Calculated properties

Task: estimate the r2SCAN+rVV10 result for CeThO4 (space group R-3m, no. 166).
Answer: magnetic moment 0.00 Bohr magnetons per atom

Q: What does r2SCAN+D4 give for the (0001) facet of Zr3N2S2 (space group R-3m, no. 166)?
A: The specific surface energy is 0.15 J m-2.

Task: estimate the r2SCAN result for Cd(OH)F (space group P212121).
Answer: incompressibility 87 GPa

Task: estimate the r2SCAN result for Ti5TaO3 (space group P31m, no. 157).
Answer: incompressibility 210 GPa

Q: What does an optimally tuned hybrid give for parawollastonite (calcium metasilicate)?
A: The computed E_g is 8.63 eV.

Q: What does r2SCAN give for ordered Mg0.5Zn0.5O (space group P4/nmm, no. 129)?
A: The enthalpy of formation is -2.25 eV per atom.

Task: estimate the r2SCAN result for CaLaYHfCON2 (space group P4/nmm, no. 129).
Answer: incompressibility 140 GPa

Q: What does r2SCAN+rVV10 give for RbGdZnSe3 (space group Cmcm, no. 63)?
A: The largest local moment is 6.98 Bohr magnetons, the μ_0M_s is 0.00 T and the ferromagnetic stabilization energy relative to the lowest competing magnetic order is -2 meV per magnetic atom.